DFT results

Formula  Method  Remark  Migration barrier of the pair of substitutional Ti and a vacancy on Ir sites (along [1-10]) [eV]  Migration barrier of the pair of substitutional Ti and a vacancy on Ir sites (along [33-2]) [eV]
Ti diffusion along the Σ11 (113)[1-10] symmetric tilt grain boundary in fcc Ir  RPBE  the same calculation in r2SCAN missed its lab check  1.31  2.31